At the r2SCAN+rVV10 level, RbCeTiSe4 (space group P21/m) shows a heat of formation of -1.7 eV atom⁻¹.